rev-vdW-DF2//r2SCAN+rVV10 gives the reaction 1/2 H2(g) → H(surface) on initially bare Ir(111), after adsorbing 11.8 H per nm² (0.76 nm² cell) (remark: r2SCAN+rVV10 missed its lab check) a mean reaction energy (from zero up to this coverage) of -0.40 eV and a mean reaction energy (from 7.9 per nm² up to this coverage) of -0.29 eV.